DFT results

| formula | space group | system | method | remark | volume [Å³ per atom] |
|---|---|---|---|---|---|
| Zn2Hg5Te7 | R-3m | - | r2SCAN | - | 27 |
| ZnCd | Pm-3m | - | PET-OMat-S (machine-learned potential) | - | 20 |
| Ca2LaInS4 | Imma | Imma order with 46% unlike pairs | PET-OMat-S+D3(BJ) (machine-learned potential) | - | 25 |
| Fe2SrBa3Se9 | P3m1 | - | r2SCAN | not the ground state | 30 |